Calculated properties

r²SCAN+rVV10 gives the reaction H* + H* → H2(g) (recombinative desorption) at facing atoms of two dimer rows (Ge-H and Sn-H) on Ge(001)-(2×1), bare except at the reaction site (2.56 nm² cell) a transition-state interatomic distance of the H–H bond made in the reaction of 1.21 angstrom, a d(Ge–H) at the TS (bond cleaved) of 1.77 angstrom, a d(Sn–H) at the TS (bond cleaved) of 2.00 angstrom and a lower bound on the imaginary mode frequency at the first-order saddle point of 1284 1/cm.

r²SCAN+rVV10 predicts that the reaction O-H* + SiH3Me → O-SiH2Me* + H2 (first ligand exchange) on α-cristobalite SiO$_2$(101) with a single-silanol density of 4.9 nm⁻² (1.63 nm² cell) has a H···H distance at the TS (bond formation) of 1.20 angstrom, a TS bond length of the new Si-O bond of 1.87 angstrom, a TS bond length of the scissile O-H bond of 1.10 angstrom, a TS bond length of the scissile Si-H bond of 1.68 angstrom and a saddle-point imaginary-mode frequency (lower bound) of 1025 1/cm.